{"formula": "orthorhombic VSe5", "sg": "Cmcm, No. 63", "xc": "MS-B86bl", "remark": "doubtful: it includes the strain energy of another functional's geometry", "formation energy [eV per atom]": -0.32}
{"formula": "tetragonal Fe4Ga2SnGe", "sg": "I4/mmm, No. 139", "xc": "PBEsol", "formation energy [eV per atom]": -0.03}
{"formula": "monoclinic MnZnF4", "sg": "P21/c, No. 14", "xc": "SOGGA", "remark": "not the ground state; doubtful: it includes the strain energy of another functional's geometry", "formation energy [eV per atom]": -2.22}
{"formula": "orthorhombic Rb2WClI2Br3", "sg": "Fmm2, No. 42", "xc": "mBEEF", "formation energy [eV per atom]": -1.12}
{"formula": "tetragonal Ti3Te2", "sg": "I4/mmm, No. 139", "case": "two-dimensional structure, thickness 1 layer", "xc": "vdW-DF-cx", "remark": "doubtful: it includes the strain energy of another functional's geometry", "formation energy [eV per atom]": -0.50}
{"formula": "RaCoO6At", "sg": "P312", "xc": "LDA", "remark": "doubtful: it includes the strain energy of another functional's geometry", "formation energy [eV per atom]": -1.51}
{"formula": "orthorhombic VCr2Pt8", "sg": "Immm, No. 71", "xc": "vdW-DF2", "remark": "doubtful: it includes the strain energy of another functional's geometry", "formation energy [eV per atom]": -0.14}
{"formula": "PtF3", "sg": "P321", "xc": "r²SCAN-L", "remark": "doubtful: it includes the strain energy of another functional's geometry", "formation energy [eV per atom]": -1.17}